Simulation summary

Formula  System  Theory  Remark  Result
the gas-phase oxygen transfer RhCl(CO) + N2O → RhOCl(CO) + N2  -  ωB97X-D3(BJ)  -  atomic charge of Rh in the first reactant from Hirshfeld population analysis 0.40 e; length of the nitrogen–oxygen bond that reacts in the second reactant 1.18 Å; Mayer's bond order for the reacting nitrogen-oxygen bond in the second-listed reactant 1.74; second reactant's Hirshfeld charge on the reaction-site nitrogen atom 0.22 e
the gas-phase oxidative addition RhCl(CO)2 + SiH2Cl2 → RhH(SiHCl2)Cl(CO)2  -  ωB97X-D3(BJ)  -  atomic charge of Rh in the first reactant from Hirshfeld population analysis 0.27 e; length of the silicon–hydrogen bond that reacts in the second reactant 1.47 Å; Mayer's bond order for the reacting silicon-hydrogen bond in the second-listed reactant 0.94; Hirshfeld charge on Si in the second reactant 0.35 e
gas-phase addition of SiH₂Cl₂ to rhodium mono(acetylacetonate) producing RhH(SiHCl₂)(acac)  acac: acetylacetonate  ωB97X-D3(BJ)  a ground state's spin is unsure  atomic charge of Rh in the first reactant from Hirshfeld population analysis 0.36 e
gas-phase activation of NH₃ by Rh(acac) to give the oxidative addition product RhH(acac)(NH₂)  acac: acetylacetonate  ωB97X-D3(BJ)  a ground state's spin is unsure  atomic charge of Rh in the first reactant from Hirshfeld population analysis 0.36 e
oxidative addition RhCl(PF₃)₂(g) + SiH₂Cl₂(g) → Rh(SiH₂Cl)Cl₂(PF₃)₂(g)  -  ωB97X-D3(BJ)  -  atomic charge of Rh in the first reactant from Hirshfeld population analysis 0.13 e; length of the silicon–chlorine bond that reacts in the second reactant 2.04 Å; Mayer's bond order for the reacting silicon-chlorine bond in the second-listed reactant 1.18; Hirshfeld charge on Si in the second reactant 0.35 e
gas-phase activation of H₂O by Rh(acac) to give the oxidative addition product RhH(acac)(OH)  acac: acetylacetonate  ωB97X-D3(BJ)  a ground state's spin is unsure  atomic charge of Rh in the first reactant from Hirshfeld population analysis 0.36 e
oxidative addition Rh(CH₂CHCH₂)(CO)₂(g) + H₂O(g) → RhH(CH₂CHCH₂)(OH)(CO)₂(g)  -  ωB97X-D3(BJ)  -  atomic charge of Rh in the first reactant from Hirshfeld population analysis 0.16 e; length of the oxygen–hydrogen bond that reacts in the second reactant 0.96 Å; Mayer's bond order for the reacting oxygen-hydrogen bond in the second-listed reactant 1.00; Hirshfeld charge on O in the second reactant -0.33 e
oxidative addition (OA) of gaseous SiH₂Cl₂ to gaseous Rh(acac)(CO) giving gaseous Rh(SiH₂Cl)(acac)Cl(CO)  acac: acetylacetonate  ωB97X-D3(BJ)  -  atomic charge of Rh in the first reactant from Hirshfeld population analysis 0.26 e; length of the silicon–chlorine bond that reacts in the second reactant 2.04 Å; Mayer's bond order for the reacting silicon-chlorine bond in the second-listed reactant 1.18; Hirshfeld charge on Si in the second reactant 0.35 e
gas-phase oxidative addition RhCp(CO) + CH3OH → RhH(CH3O)Cp(CO)  -  ωB97X-D3(BJ)  -  atomic charge of Rh in the first reactant from Hirshfeld population analysis 0.22 e; length of the oxygen–hydrogen bond that reacts in the second reactant 0.96 Å; Mayer's bond order for the reacting oxygen-hydrogen bond in the second-listed reactant 0.98; Hirshfeld charge on O in the second reactant -0.26 e